DFT results

r2SCAN+rVV10 gives a surface Si atom (bonded to 4 O, and to F of the adsorbate; 3.3 Å below the adsorbate-free surface's top heavy atom) beside adsorbed atomic F on a-SiO2 (4.1 Si-CH3/nm²) (coverage 0.69 per nm²) (remark: one small patch, and a learned potential made the glass; at best metastable, as a reacted form is lower) a Si-O bond length (min) of 1.64 Å, a longest Si–O bond length of 1.77 Å and a length of the Si-F bond to the adsorbed species of 1.60 Å.